Computed values

HSE06-D3(BJ)//r2SCAN+rVV10 with a CCSD(T) cluster correction predicts that the reaction O-H* + InMe3 → O-InMe2* + CH4 (first ligand exchange) on amorphous SiO2 with 4.1 OH per nm² (1.45 nm² cell) (remark: r2SCAN+rVV10 missed its lab check on barriers; one patch of a glass that a learned potential made) has an activation energy from the adsorbed state of 0.34 eV, a transition state energy ETS referenced to the non-interacting reactants of -0.49 eV and a reverse activation energy relative to the adsorbed products of 1.55 eV.
LAK ΔSCF on r2SCAN geometries predicts that the nearest metal to an H on metal at an O vacancy holding one H (charge -1; with two electrons trapped on metals) in amorphous indium-gallium oxide (1:5 In:Ga) (remark: not checked against measurements; a learned potential made the glass; some sites include a lasting rearrangement of the glass; most sites are probably less stable than at charge +1) has an intersite spread in the chemical shift of the Ga 2p photoelectron binding energy (1σ, restricted to the 6 sites where that atom is Ga) of 0.19 eV.
r2SCAN with HSE06 band edges + a hydrogenic model with r2SCAN's band mass gives interstitial Na in zinc-blende AlAs (F-43m) (remark: a lower state may be missing) a (+1/0) level relative to the valence band maximum of 2.05 eV and a (+1/0) level's depth below the conduction band minimum of 0.04 eV.
r2SCAN+rVV10 predicts that an F atom (bonded to Mo; accepting an H bond from O; one of 4 alike) of intact adsorbed MoF6 on amorphous InGaZnO4 surface with OH at an areal density of 6.9 nm⁻² (coverage 0.86 per nm²) (remark: one small patch, and a learned potential made the glass; the surface is metastable, as it has a lower form; at best metastable, as a reacted form is lower; a bond of the surface opens) has a F-Mo bond distance of 1.92 Å, a H···acceptor distance of the hydrogen bond accepted from O of 2.08 Å and a height z (z = 0 at the top heavy atom of the adsorbate-free surface) of 0.8 Å.
RPBE on rescaled rev-vdW-DF2 geometries predicts that substitutional Cl on one Si site 0.4 Å below the Si-terminated NbSi2(10-12) surface (Cl relaxes off the site) (remark: the same calculation in rev-vdW-DF2 missed its lab check on pure metals) has an energy to replace one silicon atom with chlorine, referred to gaseous HCl less half a molecule of H2 and to solid silicon of -0.65 eV and an E_seg (vs. equivalent site 4.1 Å deep, negative when this site is preferred) of -4.09 eV.
HISS gives an O vacancy near the interface of amorphous HfO2 on amorphous InGaZnO4 (1.1 Å into the amorphous HfO2 from interface 1) (remark: one site in one model; one charge is only metastable; a nearby site is lower; a lower state of another sort isn't counted; a lower structure may be missing; the same calculation in HSE06 missed its lab check) a +2/+1 trap level above the valence band edge of amorphous InGaZnO4 of 3.92 eV.
r²SCAN predicts that a Sr–Si defect pair (Sr_La–Si_Al) in rhombohedral LAO (charge 0, C1 symmetry) has a ⟨d(Si–O)⟩ over 6 O neighbors of the defect Si of 1.814 Å and a total spin magnetic moment of 0 μ_B.
PBEsol on HSE06 geometries predicts that a P–C defect pair (P_Si–C_N) in beta-silicon nitride (charge +1, spin 1/2, on the N site with 3 Si at a mean 1.73 Å, about Cs symmetry, nucleus: Si with 4 N at 1.72 to 1.78 Å, 4.28 Å from the atom with the most spin, mean of 2 alike) has a ∫(ρ↑ − ρ↓) dV over the atom's Voronoi cell of 0.001 electrons.
transition-state theory on HSE06-D3(BJ)//r2SCAN+rVV10 gives the reaction O-H* + HfCp(NMe2)3 → O-Hf(C5H5)(NMe2)2* + HNMe2 (HfCp(NMe2)3 = (cyclopentadienyl)tris(dimethylamido)hafnium) at a full inhibitor layer of benzenethiol (bound by PhSH + OH* → C6H5S* + H2O; 4.2 per nm²) on amorphous HfO2 with 6.7 OH per nm² (1.19 nm² cell, gas at 10 Pa) (remark: not checked against measurements; a higher saddle may lie on the way; a surface atom is drawn up, over an unknown barrier; an unconfirmed saddle; one patch of a glass that a learned potential made; the separated products may be too high; with estimated vibrations) a log10 of the net turnover frequency in s⁻¹ at 150 °C, neglecting competing reactions of -37.4, a log10 of the net turnover frequency in s⁻¹ at 250 °C, neglecting competing reactions of -31.6 and a log10 of the net turnover frequency in s⁻¹ at 350 °C, neglecting competing reactions of -27.7.
binary-encounter-Bethe (BEB) theory on Hartree-Fock orbitals with an ωB97M-V threshold predicts that gaseous Sn(NH2)4 (name: tetraamidotin) (remark: not checked against measurements) has a rate coefficient for ionization by electron impact (Maxwell–Boltzmann distribution, k_BT_e = 2 eV) of 4.4e-16 m³/s, a rate coefficient for ionization by electron impact (Maxwell–Boltzmann distribution, k_BT_e = 3 eV) of 3.2e-15 m³/s, a rate coefficient for ionization by electron impact (Maxwell–Boltzmann distribution, k_BT_e = 5 eV) of 1.9e-14 m³/s and a rate coefficient for ionization by electron impact (Maxwell–Boltzmann distribution, k_BT_e = 10 eV) of 9.7e-14 m³/s.
r2SCAN+rVV10 predicts that wurtzite ZnO with Si on 2.08% of the cation sites and compensating vacancies on 2.08% of the cation sites (stress-free, one quasi-random Zn46SiO48 cell) (remark: not checked against measurements) has a vL along c at constant D of 6.36 km s⁻¹.
r2SCAN-D4//ωB97X-D3(BJ) gives the gas-phase dissociative ionization e⁻ + TiCl3(OiPr) → TiCl3⁺ + OiPr + 2 e⁻ (remark: not checked against measurements) a minimum energy thermochemically required for the reaction at 0 K of 12.96 eV.
r2SCAN+rVV10 gives the reaction O-H* + SnI4 → O-SnI3* + HI (first ligand exchange) on hydroxylated β-Ga2O3(010) with a terminal-OH coverage of 5.8 per nm² and a bridging-OH coverage of 5.8 per nm² (1.37 nm² cell) (remark: this method missed its lab check on barriers; a higher saddle may lie on the way) an activation energy referenced to an intermediate of 0.95 eV, a relative energy of the transition state (zero = separated reactants) of -0.58 eV, a reverse barrier height with respect to an intermediate of 0.91 eV and an overall kinetic barrier for reaction and desorption (largest cumulative climb between any state and a later one) of 1.37 eV.
r²SCAN predicts that cubic palladium copper boride (Pd5Cu5B2) (F-43m, #216) (r2SCAN structure) has a product of bulk resistivity and electron mean free path, ρ₀λ, for constant mean free path of 22.5 ×10⁻¹⁶ Ω m².
harmonic transition-state theory on RPBE//rev-vdW-DF2 gives SiClI2(a) → SiI2(a) + Cl(a) on the Si-terminated (112) face of the tetragonal polymorph of MoSi2 (remark: the saddle is mainly another motion than the bond's breaking) a log10 of the rate constant of the forward reaction in s⁻¹ at 200 °C of 9.6, a log10 of the rate constant of the forward reaction in s⁻¹ at 300 °C of 10.1 and a log10 of the rate constant of the forward reaction in s⁻¹ at 400 °C of 10.4.
RPBE//rev-vdW-DF2 gives 1,3-CHD_ads → cyclo[CH2CHCHCHCHCH]_ads + H_ads on the (110) facet of W (chd: 1,3-cyclohexadiene) (remark: not checked against measurements) a reaction energy with each species adsorbed separately of -0.51 eV.
HSE06+rVV10 on r2SCAN+rVV10 geometries predicts that a single Cs atom on free-standing graphene with a one-ring six-atom hole (remark: the same calculation in r2SCAN+rVV10 missed its lab check) has an E_ads at the most favorable site, referenced to the isolated atom, positive for binding of 3.12 eV, a ΔETS for atom permeation, referenced to the gas-phase atom of -2.68 eV, an energy change from an adatom on the pristine sheet to the most stable site of -1.46 eV and a transition-state energy for passing through the sheet, relative to an adatom on the pristine sheet of -1.03 eV.
rev-vdW-DF2//r2SCAN+rVV10 gives the reaction Ni* + 2 Cl* + CF3COOH(g) → Ni vacancy + NiCl(CF3COO)(g) + HCl(g) at a top Ni atom (originally bonded to 5 Cl) on NiCl2(10-14) (1.44 nm² cell) (remark: r2SCAN+rVV10 missed its lab check on which materials etch) an overall reaction energy per atom removed of 3.20 eV.
r2SCAN+rVV10 gives Cu cluster with 5 atoms on H-covered Si(111), at one H per top Si atom (lowest form found, unreacted with the surface) (remark: this method missed its lab check; an atom lies within the surface; includes the cost of raising sunken adatoms to the surface; a larger cell may hold a lower, longer shape; rests on an intact structure that is metastable against reacting with the surface) an average adatom–adatom binding energy per atom of the cluster, isolated-adatom reference (positive = attractive) of 0.40 eV and an E_detach (one atom to an isolated adatom) of 0.56 eV.
transition-state theory on HSE06-D3(BJ)//r2SCAN+rVV10 predicts that the reaction Si2H6(g) + H* → Si2H5* + H2(g) (exchange with a surface group; the molecule's Si atom gives one of its own H atoms to the leaving group, and takes the surface's) at a surface Ge atom next to Ge on H-terminated Si(001)-(2×1) (2.36 nm² cell) (remark: not checked against measurements) has a log10 r (r in s⁻¹ per free site), from the gas phase at 1 Torr and 400 °C of -9.4, a log10 r (r in s⁻¹ per free site), from the gas phase at 1 Torr and 600 °C of -6.3, a log10 r (r in s⁻¹ per free site), from the gas phase at 1 Torr and 800 °C of -4.4, a log10 r (r in s⁻¹ per free site), from the gas phase at 1 Torr and 1000 °C of -3.0, a log10 k (s⁻¹) for barrier crossing from the adsorbed state, 400 °C of -2.5 and a log10 k (s⁻¹) for barrier crossing from the adsorbed state, 600 °C of 1.3.
r2SCAN + Boltzmann transport with a constant mean free path gives CsCl-type MgPd (Pm-3m) (r2SCAN structure) (remark: this method missed its lab check; the lattice has imaginary phonons at 295 K in one or more functionals) an apparent carrier density 1/(e·abs(⟨RH⟩)) at 295 K of 11.0 ×10²² cm⁻³ and a Hall mobility at 295 K normalized to a 1 nm mean free path of 0.709 cm² V⁻¹ s⁻¹.
HSE06 ΔSCF on r2SCAN geometries predicts that a Ga atom (neighbours O at 1.83, 1.89, 2.01 and 2.16 Å; H at 1.58 Å; nearest metal In at 2.90 Å; 1.58 Å from the defect) at an O vacancy holding one H (charge +1; as H on metal; the missing O was bonded to 1 Ga and 3 Zn; nearest metals Ga at 1.7 Å, Zn at 1.9 Å, Zn at 2.5 Å, Zn at 2.6 Å and Zn at 3.2 Å) in amorphous In-Ga-Zn oxide (In:Ga:Zn = 1:1:4) (remark: not checked against measurements; a learned potential made the glass; includes a lasting rearrangement of the glass; without the cell's charged background, about 0.2 eV higher per unit of positive charge) has a ΔEB(Ga 2p) with respect to the pristine-film Ga average of 0.21 eV.
rev-vdW-DF2 gives HfNCl3 on Hf/N-terminated HfN(100) a net Bader charge of the adsorbate of -1.48 e, a ΔΦ upon adsorption (1 adsorbate per 1.03 nm²) of 1.11 eV and a highest harmonic wavenumber of the adsorbate of 750 cm-1.
ωB97M-V//ωB97X-D3(BJ) gives anion dissociation (WO2Br⁻ → WO2 + Br⁻, gas phase) (remark: not checked against measurements; spin-contaminated) a reaction energy for dissociation at 0 K of 3.52 eV.